Computed values

Calculations on a (111̄)-oriented AgV₂O₆ surface in P1̄ with r²SCAN yield a vacuum work function of 7.08 eV.
Calculations on a (001)-oriented Ta₃Pd₇Au₂ surface in I4/mmm with r²SCAN yield a vacuum work function of 3.94 eV.
Calculations on the (310) surface of Hf2In4Ga in P4/mbm with r²SCAN yield a vacuum work function of 4.08 eV.
With LDA, we obtain for a (211)-oriented CsCl-type OsSi surface a vacuum work function of 5.23 eV.
Calculations on the (1-11) surface of MnFe4Ga in P-1 with r²SCAN yield a vacuum work function of 4.06 eV.
Calculations on a (101)-oriented MgCoAl₄ surface in Pmma (ISPIN = 1) with r²SCAN yield a vacuum work function of 4.02 eV.
Calculations on a (101̄0)-oriented ZnZr₄N₃ surface in P6₃/mmc with r²SCAN yield a vacuum work function of 2.88 eV.
With r²SCAN, we obtain for a (100)-oriented Ag₂C₃S₃ surface in P1̄ a vacuum work function of 5.43 eV.
Calculations on the (0001) surface of HgSn4S8 in R-3m with r²SCAN+rVV10 yield a vacuum work function of 5.33 eV.
Calculations on a (101̄)-oriented Ag₂Te₂Se surface in R3̄m with r²SCAN+rVV10 yield a vacuum work function of 4.96 eV.
With r²SCAN, we obtain for the (20-21) surface of KPt3Ga2 in P6/mmm a vacuum work function of 3.75 eV.
With r²SCAN, we obtain for a (102)-oriented FeRh₆Al₃ surface in P2₁/m a vacuum work function of 4.43 eV.